First-principles data

crystal  symmetry  system  experiment  functional  result
rhombohedral HfMn₁₆Sm₂  R3m, #160  -  -  DFT-PBE  lattice constant a 8.812 Å; lattice constant c 11.85 Å
perovskite europium titanate  Pm3̄m, #221  P = 3 GPa  EuTiO3 (perovskite type, Pm-3m) at ambient pressure: density = 6.952 g/cm³ (X-ray cell volume); EuTiO3 (perovskite, Pm-3m) at ambient pressure: a = 3.897 Å (cubic or pseudocubic cell)  DFT-PBEsol  lattice constant a 3.860 Å; density 7.158 g/cm³; mean distance to the nearest neighbour 2.090 Å; shortest distance from Eu to its first shell of neighbours 2.729 Å; longest distance from Eu to its first shell of neighbours 2.729 Å; change in volume -1.473 %
chalcopyrite magnesium silicon nitride  -  -  MgSiN2 (Pna21): density = 3.12 g/cm³ (X-ray density, X-ray powder diffraction)  DFT-r2SCAN  lattice constant a 4.587 Å; lattice constant c 8.014 Å; density 3.167 g/cm³; mean distance to the nearest neighbour 1.835 Å; shortest distance from Si to its first shell of neighbours 1.750 Å; longest distance from Si to its first shell of neighbours 1.750 Å
hexagonal ordered Sc₀.₅In₀.₅N  P6̄m2, #187  uniaxially strained by +2.4% along [0001]  -  DFT-PBEsol  lattice constant a 3.700 Å; lattice constant c 4.758 Å; density 5.528 g/cm³; mean distance to the nearest neighbour 2.136 Å; shortest distance from In to its first shell of neighbours 2.136 Å; longest distance from In to its first shell of neighbours 2.379 Å
tetragonal LaCuOS (lanthanum copper oxysulfide)  P4/nmm, #129  uniaxially strained by +3% along [110]  unstrained LaCuOS (P4/nmm): a = 3.999, c = 8.53 Å (X-ray diffraction), density = 6.14 g/cm³ (measured density)  DFT-PBEsol  lattice constant a 3.980 Å; lattice constant c 8.282 Å; density 6.345 g/cm³; mean distance to the nearest neighbour 2.367 Å; shortest distance from S to its first shell of neighbours 2.387 Å; longest distance from S to its first shell of neighbours 2.387 Å
orthorhombic ordered AlP₀.₅As₀.₅  Pmn2₁, #31  +1.6% (001) biaxial strain  -  DFT-PBEsol  lattice constant a 3.997 Å; lattice constant b 6.923 Å; lattice constant c 6.406 Å; density 2.995 g/cm³; mean distance to the nearest neighbour 2.409 Å; shortest distance from Al to its first shell of neighbours 2.393 Å
LaYSc2O6  P-3m1  -  -  DFT-r2SCAN  lattice constant a 3.665 Å; lattice constant c 12.32 Å; density 4.793 g/cm³; mean distance to the nearest neighbour 2.118 Å; shortest distance from Y to its first shell of neighbours 2.320 Å; longest distance from Y to its first shell of neighbours 2.320 Å
tetragonal CrHf₄Si  P4/mcc, #124  -  -  DFT-PBE  lattice constant a 6.588 Å; lattice constant c 5.193 Å